| Crystal | Space group | System | Theory | Remark | Result |
|---|---|---|---|---|---|
| an antiparallel bilayer of HfS2 in AbC AcB stacking | - | sites lettered from the bottom, anions in capitals, in an applied vertical field D/ε0, positive upward, atoms held fixed | rev-vdW-DF2 | not checked against measurements | out-of-plane electronic polarizability per area over ε0 (slope of the potential step against the field) 9.53 Å |
| Pca2₁ ZrO₂ with 6.25% Gd on cation sites, compensated by vacancies on 1.56% of O sites | - | in-plane lattice fixed to the polar phase's (111) plane at +2% biaxial strain, most stable orientation of this phase, one Zr₃₀Gd₂O₆₃ special quasirandom structure | r2SCAN+rVV10 | not checked against measurements | energy relative to the polar Pca21 film 0.0 meV per formula unit |
| single Ag atom adsorbed at a close-packed step of Mo(110) | - | - | transition-state theory on RPBE with r2SCAN+rVV10's prefactor | the same calculation in r2SCAN+rVV10 missed its lab check on barriers | rate per path of descending the step by a hop (25 °C) 4.3e+06 s⁻¹; rate per path of descending the step by a hop (100 °C) 4.9e+07 s⁻¹; rate per path of descending the step by a hop (250 °C) 7.9e+08 s⁻¹; rate per path of descending the step by a hop (400 °C) 3.7e+09 s⁻¹ |
| CH₃C(CH)CH₂(a) → CH₃C(CH)CH(a) + H(a) on RhAl(110)-Al/Rh | - | - | optB88-vdW//rev-vdW-DF2 | not checked against measurements | reaction energy (each species adsorbed separately) 0.12 eV |
| β-Ga₂O₃ | C2/m | V_Ga, Ga site, CN = 4 (O), d_avg = 1.84 Å, M = 2 μB (q = +1), 1 μB (q = 0) | hybrid DFT (HSE06) | the same atoms are lower as another defect; one charge is never the lowest (negative U); the host also self-traps holes; such energies were too low in their lab check | vertical emission energy if radiative (hole capture at charge 0) 0.39 eV; vertical photoionization energy (hole release from charge +1) 3.07 eV |
| the aqueous cleavage of the Si-O bond of SiF3-OSi(OH)2F (a cluster model of SiO2) by OH⁻ | - | 3 further explicit waters, etchant at 1 mol/L, associative path | ωB97M-V/SMD//B3LYP-D4 | this method missed its lab check | Gibbs energy of the fourth transition state relative to the separated reactants (Si-O breaks and 3 H transfers, 25 °C) -27.9 kJ/mol; Gibbs energy of the product complex relative to the separated reactants (25 °C) -90.5 kJ/mol |
| hydroxylated alpha-phase Al₂O₃ (0001) with 15.3 × 10¹⁴ bridging OH groups per cm² | - | C atom (bonded to 3 H and O; one of 4 alike) of intact adsorbed Hf(OMe)4, at a coverage of 0.73/nm² | HSE06 ΔSCF on r2SCAN+rVV10 geometries | its lab check passed, but had no case like this | core-level C 1s binding energy (from the vacuum level of the adsorbate-free surface, calibrated to one measured line) 289.91 eV |
| cubic GaP | F4̄3m | interstitial He at the (110) antiphase boundary, with a lateral rigid-body translation from the ideal structure, 0 charge state, with respect to its preferred site in the bulk | PBEsol on rescaled r2SCAN geometries (VASP) | not checked against measurements | site energy (0.9 Å from the fault's middle, beside 3 Ga and 1 P) 0.008 eV; site energy (2.9 Å from the fault's middle, beside 4 Ga) -0.028 eV |
| amorphous Si3N4 with 4.3 F and 4.3 NH per nm² | - | surface Si atom (bonded to F and 3 N; 1.5 Å below the surface's top heavy atom; one of 4 alike) | r2SCAN on r2SCAN+rVV10 geometries | one small patch, and a learned potential made the glass; the surface is metastable, as it has a lower form | Bader charge of Si (ground state) 3.10 e; Bader charge of Si (with the core hole, counting its charge) 3.05 e; range of the initial-state Si 2p3/2 shifts over the like atoms (highest less lowest) 0.43 eV |
| amorphous indium-gallium oxide (3:1 In:Ga) | - | O atom (bonded to 2 In and 1 Ga at 1.85 to 2.13 Å), pristine structure from quench run 3 | LAK on r2SCAN geometries | such values missed their lab check; a learned potential made the glass | quadrupole coupling C_Q of ¹⁷O 3.43 MHz |
| wurtzite GaN | P63mc | Al on Ga's site next to interstitial H, charge -1, atom: N with 3 Ga at 1.91 to 1.97 Å and 1 Al at 1.92 Å, 1.9 Å from the defect | HSE06 ΔSCF on r2SCAN geometries | such values missed their lab check | core-level N 1s binding-energy shift (relative to the perfect crystal) -0.88 eV |
| low-density a-InGaZnO₄ model with ρ = 5.24 g·cm⁻³ | - | O atom (neighbours Zn at 1.84 Å (which has 3 O), Ga at 1.86 Å (4 O), Zn at 1.90 Å (4 O); 3.05 Å from the defect) at an O vacancy (charge +2; the missing O was bonded to 2 Ga and 1 Zn; nearest metals Zn at 2.8 Å, Ga at 3.0 Å, Ga at 3.1 Å, Ga at 3.1 Å and Zn at 3.1 Å) | LAK on r2SCAN geometries | such values missed their lab check; a learned potential made the glass; includes a lasting rearrangement of the glass | quadrupole coupling C_Q of ¹⁷O 5.71 MHz; field-gradient asymmetry η 0.28 |